{"formula": "Pd2Si", "sg": "P31m", "xc": "rev-vdW-DF2", "density of states within about 0.4 eV of the Fermi energy [states/eV per atom]": 0.214}
{"formula": "YbCu2Si2(100) surface", "sg": "I4/mmm", "case": "5.9 Å thick layer", "xc": "HISS", "density of states within about 0.2 eV of the Fermi energy [states/eV per atom]": 0.287}
{"formula": "K2CdSnS4(001) surface", "sg": "I-42m", "case": "13.4 Å thick layer", "xc": "HSE06", "conduction band minimum below the vacuum level [eV]": 5.3}
{"formula": "WMo4Si3", "sg": "I4/mcm", "case": "(101) surface, 8.7 Å film", "xc": "PBEsol", "density of states within about 0.2 eV of the Fermi energy [states/eV per atom]": 0.824}
{"formula": "Y6ScGaN8", "sg": "P2/m", "case": "neutral Y vacancy (site 3 of 4), 32-atom cell, from the pure elements", "xc": "PBEsol", "remark": "doubtful", "defect formation energy [eV]": 8.9}
{"formula": "MgRhPdZn", "sg": "F-43m", "case": "(110) surface, 8.6 Å film", "xc": "vdW-DF-C09", "remark": "doubtful: it includes the strain energy of another functional's geometry", "γ_surf [J m-2]": 1.9}
{"formula": "Cs2TcBr4I2(100) surface", "sg": "I4/mmm", "case": "15.5 Å thick layer", "xc": "r²SCAN", "theoretical energy band gap [eV]": 0.0}
{"formula": "TiIrCo", "sg": "P63/mmc", "xc": "r²SCAN", "mass per unit volume [g cm⁻³]": 12.74, "average nearest-neighbour interatomic distance [Å]": 2.469, "Ti–neighbour distance averaged over the 11 closest atoms [Å]": 2.617}
{"formula": "Ti4Co5Ag(110) surface", "sg": "P4/mmm", "case": "6.3 Å thick layer", "xc": "PBEsol", "density of states within about 0.2 eV of the Fermi energy [states/eV per atom]": 0.790}
{"formula": "Ir8Cu(110) surface", "sg": "I4/mmm", "case": "22.9 Å thick layer", "xc": "HSE06", "vacuum work function [eV]": 5.7}
{"formula": "Zr5Si3N", "sg": "P63/mcm", "case": "Nb on the Zr site (NbZr) (8-fold site), 1 of 20 replaced", "xc": "optB88-vdW", "density of states within about 0.4 eV of the Fermi energy [states/eV per atom]": 0.413}
{"formula": "Hf2Co4Ga3(010) surface", "sg": "C2/m", "case": "4.3 Å thick layer", "xc": "r²SCAN", "magnetic moment [μB/atom]": 0.3}
{"formula": "Sn2HfSiO6", "sg": "R3", "case": "atomically thin sheet, 4-layer stack", "xc": "r²SCAN+rVV10", "average nearest-neighbour interatomic distance [Å]": 1.896, "thickness d from the bottommost to the topmost atom [Å]": 24.81, "average spacing between neighboring layers [Å]": 6.826}
{"formula": "TaNbMo2Co10Al2", "sg": "Imm2", "xc": "r²SCAN", "formation enthalpy [eV atom⁻¹]": 0.0}
{"formula": "MgNi4P2(11-20) surface", "sg": "R-3m", "case": "3.8 Å thick layer", "xc": "PBEsol", "γ_surf [J m-2]": 1.6}
{"formula": "Ag3CuAl3", "sg": "I4mm", "xc": "PBEsol", "theoretical energy band gap [eV]": 0.0}